formula	symmetry	case	functional	remark	result	measured
D03 Fe3Ge	-	(110)-oriented surface, 8.0 Å thin film	LDA	-	net magnetic moment μ 1.5 μB per atom	-
Ba2PdCuP2	P-6m2	(11-20)-oriented surface, 8.3 Å thin film	r²SCAN	-	average DOS within approximately ±0.2 eV of the Fermi level 0.524 states/eV per atom	-
FeSeS	P213	neutral v_Se, 24 atoms/cell	GGA-PBEsol	doubtful: the moment doesn't fit the electron count, so bands are partly filled on this k-mesh	calculated electronic gap between occupied and empty levels 0.000 eV	-
CuHg2InS4	Pmn21	-	HSE	-	calculated maximum gap around the Fermi energy 0.756 eV; calculated electronic gap between occupied and empty levels 0.756 eV	-
Zr2MoN3	C2/m	(100)-oriented surface, 11.4 Å thin film	r²SCAN	-	average DOS within approximately ±0.2 eV of the Fermi level 0.356 states/eV per atom	-
ZrPd6Sb	P4/mmm	-	r2SCAN+SOC	-	calculated bandgap 0.0 eV	-
Au2Ag3In2	C2/m	Cu_Ag (next to 5 Ag, 4 Au and 3 In), site fraction 1/12	r²SCAN	-	average DOS within approximately ±0.4 eV of the Fermi level 0.252 states/eV per atom	-
Sr2Zn3SnGe4	P-4m2	neutral Sr-on-Zn antisite (4-fold site), 30-atom cell, from the pure elements	LDA	doubtful: it includes the strain energy of another functional's geometry	ΔEf -0.7 eV	-
Hf3Pd2In3	P-62m	(10-10)-oriented surface, 6.4 Å thin film	PBEsol+DMFT	-	largest long-lived d-shell local moment in the paramagnetic state 0.010 μ_B; largest equal-time local magnetic moment of any d shell 0.815 μ_B; quasiparticle mass enhancement factor m*/mb 1.004	-
BaEuH2Cl2	Imma	-	HSE	-	calculated bandgap 2.7 eV	-
CoPt3Ni2Si6	P4mm	Li_Ni (site 1 of 2), site fraction 1/8	r²SCAN	-	a 3.303 Å; lattice constant c 14.45 Å; mean distance between the dopant and its 10 nearest neighbours 2.587 Å; relative change in volume per atom 0.808 %	-
Cr4VTe8	P-3m1	Ti_Cr (8-fold site), site fraction 1/8	r²SCAN	-	average DOS within approximately ±0.4 eV of the Fermi level 0.429 states/eV per atom; DOS spin polarization near EF 63.04 %; M_tot per cell 24.46 μ_B; largest local spin magnetic moment μ_spin 3.450 μ_B	-
Y3Sb2Se	P-3m1	(11-20)-oriented surface, 6.4 Å thin film	r²SCAN	-	average nearest-neighbor distance 2.936 Å; slab thickness between the outermost nuclei 4.734 Å; shortest nearest-neighbor distance 2.786 Å	-
RbMgBi	P4/nmm	-	GGA-PBEsol	-	softest optical mode frequency at q = 0 (negative if unstable) 50.24 cm^-1	-
InGaAs2	C222	neutral As vacancy (site 2 of 2), 24-atom cell	r²SCAN	-	calculated maximum gap around the Fermi energy 0.689 eV; calculated electronic gap between occupied and empty levels 0.000 eV	Ga0.5In0.5As (alloy): band gap = 0.8 eV (polycrystal, 100 K, direct, n = 5e16 to 2.5e18 cm-3, photoconductivity)
SnGe2C2Si7	Cm	-	PET-OMat-S (machine-learned potential)	-	compression modulus 91 GPa	-
Pb2RuBiO6	P21/c	(001) surface, 4.2 Å film	r2SCAN+rVV10	not the ground state	net magnetic moment μ 0.1 μB per atom	-
Sc2InN3	Pmmm	neutral Sc_In, 48-atom supercell, referenced to the pure elements	AM05	doubtful: it includes the strain energy of another functional's geometry	ΔEf -4.6 eV	-
Pt4Pd5Zn4	-	(110) film, about 14 Å thick (on the ordered crystal's own axes)	r²SCAN	-	work function φ 5.0 eV	-
Y6CuSe3S2	C2/m	-	GGA-PBEsol	-	volume per atom 22 Å^3/atom	-
BaAlSiF	P4/nmm	neutral v_Si, 32 atoms/cell	vdW-DF2	-	calculated electronic gap between occupied and empty levels 0.000 eV	-
V5Mo	C2/m	(100) surface, 11.0 Å film	optB88-vdW	-	work function φ 4.0 eV	-
Sc4Ga3Ge	Pmm2	Sn substituting for Ga (site 1 of 3), 1 in 12	HSEsol	-	average DOS within approximately ±0.4 eV of the Fermi level 0.542 states/eV per atom	-
YIrZn4	F-43m	neutral v_Zn, 24-atom supercell, referenced to the pure elements	HSE	doubtful: it includes the strain energy of another functional's geometry	ΔEf 1.5 eV	-
Sr3Pt4Ge2	C2/m	(110) surface, 7.9 Å film	HSEsol	-	average DOS within approximately ±0.2 eV of the Fermi level 0.378 states/eV per atom	-
NpOS	P4/nmm	(100)-oriented surface, 9.4 Å thin film	GGA-PBEsol	doubtful	average DOS within approximately ±0.2 eV of the Fermi level 1.967 states/eV per atom; DOS spin polarization near EF 100 %	-
HfNbTi3C5	I4mm	(110)-oriented surface, 6.6 Å thin film	r2SCAN+D3(BJ)-ATM+SOC	doubtful: it includes the strain energy of another functional's geometry	γ_surf 1.9 J/m2	-
Hf3TiBi2P2	P3m1	Sb_Bi (next to 6 Hf), site fraction 1/8	r²SCAN	-	energy of substitution -0.7 eV	-
RbGeVCl6	P312	(11-20)-oriented surface, 9.8 Å thin film	HSE	-	calculated bandgap 1.8 eV	-
Ca2TiNi3As4	C222	Sb_As (site 2 of 3), site fraction 1/12	GGA-PBEsol	-	average DOS within approximately ±0.4 eV of the Fermi level 0.498 states/eV per atom	-
HfSnPtS6	-	Al_Pt in a sheet, site fraction 1/4	WC	-	work function φ 6.7 eV	-
In3Ga3P4Sb2	Cm	-	MS-PBEl	doubtful: it includes the strain energy of another functional's geometry	ΔHf -0.2 eV/atom	-